Simulation summary

* orthorhombic molybdenum digermanide, Sb substitutional on Ge (Sb_Ge) (10-fold site), 12.5% Sb substitution: GGA-PBE DOS within ~0.4 eV of EF 0.223 states/eV per atom